DFT results

Q: What does DFT-r2SCAN give for Zr2TaNbGe2 (Immm) (-3% biaxial strain in the (001) plane)?
A: The largest Nb–ligand distance in the first coordination shell is 2.775 Å and the lattice strain Δd/d0 of the (001) planes is 1.630 %.